Computed values

ωB97M-V//ωB97X-D3(BJ) gives the gas-phase reaction e + NbCl5(AsH3) → AsH3⁺ + NbCl5 + 2e (remark: not checked against measurements) a reaction threshold energy from thermochemistry at 0 K of 10.13 eV. B2GP-PLYP-D3(BJ)//ωB97X-D3(BJ) gives the gas-phase electron–SiH2F2 collision process yielding the SiH2F⁺ fragment ion, a neutral F atom and 2 free electrons (remark: not checked against measurements) a reaction threshold energy from thermochemistry at 0 K of 14.79 eV.